First-principles data

Within sX-LDA, Cs2KOI in P4/mmm, no. 123 is found to have a mean electron mass of 0.40 electron masses.
Within BEEF-vdW, MgZn3Se2Te2 in Pm, no. 6 is found to have a mean electron mass of 0.11 electron masses.
Within LMBJ, CdZn2Te3 in C222_1, no. 20 is found to have a mean electron mass of 0.15 electron masses.
Within DFT-PBEsol, K3NaSe4O10 in Pm, no. 6 (remark: doubtful) is found to have a mean electron mass of 2.61 electron masses.
Within DFT (r2SCAN), CaPbTeBr2 in P2/m, no. 10 is found to have a mean electron mass of 0.36 electron masses.
Within DFT-PBEsol, MgSiO3 in R3c is found to have a mean electron mass of 0.43 electron masses.
Within DFT (r2SCAN), Ba2PbSrO4 in P4/mmm, no. 123 is found to have a mean electron mass of 0.39 electron masses.
SnGeSeTe in Pmn21 was studied in rVV10, where its mean electron mass equals 0.24 electron masses.